First-principles data

β-Si<sub>3</sub>N<sub>4</sub>(0001) with surface group densities of 6.0 nm⁻² for NH<sub>2</sub> and 6.0 nm⁻² for NH, etch step (*N)2(*NH)SiF + HCl(g) + NH3(g) → (*N)2SiClF···*NH2 + NH3(g) (HCl adding across the Si-N back bond (to *NH), with NH3 as the proton's relay), A<sub>cell</sub> = 1.50 nm² by r2SCAN+rVV10 (remark: a proton is already shared or passed in the adsorbed state; the saddle covers only a later part of the step) -> zero-point correction to the activation barrier (from the adsorbed state) -0.10 eV
α-cristobalite SiO<sub>2</sub>(101) at a hydroxyl coverage of 4.9 nm⁻² (one OH per silanol Si), reaction O-H* + Ti(C5Me5)(OMe)3 → O-Ti(OMe)3* + C5Me5H (first ligand exchange), A<sub>cell</sub> = 1.63 nm² by r2SCAN+rVV10 -> zero-point correction to the activation barrier (from the adsorbed state) -0.13 eV, zero-point correction to the transition-state energy (relative to the separated reactants) -0.12 eV, zero-point correction to the adsorption energy before reaction 0.01 eV, zero-point correction to the reaction energy (from the separated reactants to the separated products) 0.02 eV
HfO<sub>2</sub>(-111) (monoclinic phase, bare surface), etch step CHF3(g) → CF2 (near the surface, with no covalent bond to it) + F (on 1 Hf) + H (on 1 O) (CHF3 breaking its C-F bond), 1.31 nm² slab cell by r2SCAN+rVV10 (remark: other bonds change too) -> zero-point correction to the activation barrier (from the adsorbed state) -0.18 eV, zero-point correction to the transition-state energy (relative to the separated reactants) -0.15 eV
otherwise H-covered Ge(001) with a (2×1) reconstruction, reaction BCl2* + H* → BCl* + HCl(g) (elimination from an adsorbed fragment; the group's Cl leaves with the other site's H, and its B atom bonds to that site) at the two atoms of one dimer (Ge-BCl2 and Ge-H), in-plane supercell area 2.56 nm² by r2SCAN+rVV10 -> zero-point correction to the activation barrier -0.10 eV